According to LDA (VWN), O substituting for N in Ti4N2AsSb (space group P-6m2) (1 in 8) has a density of states within about 0.4 eV of the Fermi level of 0.519 states/eV per atom.
According to r2SCAN, Cs2ZnF5 (space group P4/mmm) has a lattice constant a of 6.427 Å and a lattice constant c of 4.135 Å.
At the r²SCAN+D3(BJ)+SOC level, CaTiIr2Ge(100) (space group I-4m2, no. 119) (4.0 Å slab) shows a work function of 3.50 eV.
At the AM05 level, a neutral vacancy on the Co sublattice (V_Co) (site 2 of 2) in NbW2MoCo8 (space group P-4m2, no. 115) (24-atom host supercell) shows a density of states within about 0.4 eV of the Fermi level of 1.679 states/eV per atom, a spin polarisation near the Fermi level of -8.38 %, a net spin moment of the cell of 6.697 μB and a largest spin moment on one atom of 0.736 μB.
At the BEEF-vdW level, a neutral Sc vacancy in rock-salt ScP (space group Fm-3m) (32-atom cell) shows a density of states within about 0.4 eV of the Fermi level of 0.243 states/eV per atom.
At the PET-MAD-S 1.6 (machine-learned potential) level, NbPdGa(110) (space group I4mm, no. 107) (12.3 Å slab) shows a surface energy of 1.89 J/m2.
According to HSE06, the (100) surface of MgAg2SiS4 (space group I-42m) (11.0 Å film) has a computed band gap of 2.61 eV.
At the optB88-vdW level, a Na atom occupying a Ca lattice site (Na_Ca) (9-fold site) in Ca2MgAsSb (space group Cmc2_1, no. 36) (1 in every 12 substituted) (remark: doubtful: it includes the strain energy of another functional's geometry) shows a substitution energy of 1.71 eV.